initially bare anatase TiO2(101), after replacing 3.4 O per nm² by 2 Br each (1.16 nm² cell) was studied in r2SCAN+rVV10, where its mean Bader charge before modification of surface Ti bonded to 1 Br of the added atoms equals 2.31 e, its ⟨q_Bader⟩ after modification, surface Ti coordinated by 1 added Br equals 2.27 e, its average backbond length to O before the modification for surface Ti bound to 1 of the added Br (intact backbonds only) equals 1.963 angstrom and its ⟨d(Ti–O)⟩ of the intact back bonds after modification for surface Ti bonded to 1 of the added Br atoms equals 1.936 angstrom.

initially bare Al(110), after adsorbing 2.2 N per nm² (0.90 nm² cell) was studied in r2SCAN+rVV10 (remark: a rebuilt layer, which a real surface needn't reach), where its mean Bader charge before modification of surface Al bonded to 1 N of the added atoms equals 0.03 e, its ⟨q_Bader⟩ after modification, surface Al coordinated by 1 added N equals 0.66 e, its mean interatomic distance, prior to modification, along the Al–Al back bonds that stay intact, for surface Al binding 1 added N equals 2.816 angstrom and its mean interatomic distance along intact Al–Al back bonds in the modified surface, for surface Al binding 1 added N equals 2.860 angstrom.

(2×1)-reconstructed Si(100) carrying one H on every dimer atom and 2.5 adsorbed HCl/nm² (1.18 nm² cell) was studied in r2SCAN+rVV10 (remark: a rebuilt layer, which a real surface needn't reach), where its mean Bader charge before modification of surface Si bonded to 1 H of the added atoms equals 0.45 e, its ⟨q_Bader⟩ after modification, surface Si coordinated by 1 added H equals 1.18 e, its mean interatomic distance, prior to modification, along the Si–Si back bonds that stay intact, for surface Si binding 1 added H equals 2.358 angstrom and its mean interatomic distance along intact Si–Si back bonds in the modified surface, for surface Si binding 1 added H equals 2.343 angstrom.

Within r2SCAN+rVV10, OH-covered m-HfO2(001) with 7.6 nm⁻² bridge-bonded OH, after one-for-one F-for-OH exchange of 0.9 OH nm⁻² (1.05 nm² cell) is found to have a mean Bader charge before modification of surface Hf bonded to 1 F of the added atoms of 2.71 e, a ⟨q_Bader⟩ after modification, surface Hf coordinated by 1 added F of 2.72 e, an average backbond length to O before the modification for surface Hf bound to 1 of the added F (intact backbonds only) of 2.123 angstrom and a ⟨d(Hf–O)⟩ of the intact back bonds after modification for surface Hf bonded to 1 of the added F atoms of 2.116 angstrom.

Within r2SCAN+rVV10, initially bare AlN(10-10) after substitution of 3.2 N per nm², each by 3 Br (0.93 nm² cell) (remark: a rebuilt layer, which a real surface needn't reach) is found to have a mean Bader charge before modification of surface Al bonded to 1 Br of the added atoms of 2.47 e, a ⟨q_Bader⟩ after modification, surface Al coordinated by 1 added Br of 2.47 e, an average backbond length to N before the modification for surface Al bound to 1 of the added Br (intact backbonds only) of 1.857 angstrom and a ⟨d(Al–N)⟩ of the intact back bonds after modification for surface Al bonded to 1 of the added Br atoms of 1.861 angstrom.

initially bare amorphous InGaZnO4, after replacing 3.4 O per nm² by 2 F each (1.16 nm² cell) was studied in r2SCAN+rVV10 (remark: a rebuilt layer, which a real surface needn't reach; one patch of a glass that a learned potential made), where its mean Bader charge before modification of surface Ga bonded to 1 F of the added atoms equals 1.92 e, its ⟨q_Bader⟩ after modification, surface Ga coordinated by 1 added F equals 1.99 e, its average backbond length to O before the modification for surface Ga bound to 1 of the added F (intact backbonds only) equals 1.878 angstrom and its ⟨d(Ga–O)⟩ of the intact back bonds after modification for surface Ga bonded to 1 of the added F atoms equals 1.843 angstrom.

Within r2SCAN+rVV10, α-quartz SiO2(0001) with 9.7 geminal silanols per nm², after adsorbing 4.2 HF per nm² (1.44 nm² cell) (remark: a rebuilt layer, which a real surface needn't reach) is found to have a mean Bader charge before modification of surface O bonded to 1 H of the added atoms of -1.69 e, a ⟨q_Bader⟩ after modification, surface O coordinated by 1 added H of -1.50 e, an average backbond length to Si before the modification for surface O bound to 1 of the added H (intact backbonds only) of 1.612 angstrom and a ⟨d(O–Si)⟩ of the intact back bonds after modification for surface O bonded to 1 of the added H atoms of 1.597 angstrom.